First-principles data

3-hexyne adsorbed on β-Si3N4(0001) with 6.0 NH2 and 6.0 NH per nm², molecular adsorption, coverage 0.67 nm⁻²
functional: r²SCAN+rVV10
shortest non-bonded adsorbate C to surface H distance: 2.40 angstrom

butanal adsorbed on Si(100)-(2×1), with one H on each dimer atom, molecular adsorption, coverage 0.85 nm⁻²
functional: r²SCAN+rVV10
remark: at best metastable, as a reacted form is lower in r2SCAN+rVV10
shortest non-bonded adsorbate C to surface H distance: 2.59 angstrom